Simulation summary

Task: estimate the r2SCAN+rVV10 result for a film of orthorhombic ScAlO3(001) on monoclinic HfS3(001).
Answer: work of separation 0.42 J/m², shortest distance across 2.94 Å and interface dipole 0.83 eV

Q: What does r2SCAN+rVV10 give for a film of cubic CdSe(110) on orthorhombic K2Se3(100)?
A: The work of separation is 0.55 J/m², the shortest distance across is 2.69 Å and the interface dipole is 0.58 eV.

Task: estimate the r2SCAN+rVV10 result for a film of cubic PbS(100) on cubic Sc2O3(100).
Answer: work of separation 1.18 J/m², shortest distance across 2.21 Å and interface dipole 1.35 eV

Task: estimate the r2SCAN+rVV10 result for a film of cubic SnTe(100) on tetragonal PrOBr(001).
Answer: work of separation 0.23 J/m², shortest distance across 3.64 Å and interface dipole 0.12 eV